Simulation summary

## InGaZnO4 (P2/m), N on O's site next to a vacancy of In, Ga and Zn ordered in rows, charge +4, C1 symmetry, local vibrational mode: the highest of 5
HSE06 at r2SCAN's lattice results
remark: its lab check passed, but had no case like this; the structure may be metastable in r2SCAN
harmonic wavenumber: 1581 cm-1

## bilayer of a-SiO2 on top of a-InGaZnO4, O atom (bonded to 1 H at 0.99 Å, 1 Ga at 1.89 Å, 1 In at 2.15 Å and 1 Zn at 2.27 Å; bonded to the added H; 1.4 Å into the amorphous InGaZnO4 from the interface) at an O vacancy with added 2 H (charge +2; 1.0 Å into the amorphous SiO2 from the interface) in a stack
r2SCAN ΔSCF on HSE06 geometries results
remark: atoms' shifts narrowly missed their lab check; one small model of the interface; includes a wider rearrangement of the stack
core-level O 1s binding-energy shift (relative to the mean line inside the amorphous InGaZnO4 without the defect): 1.81 eV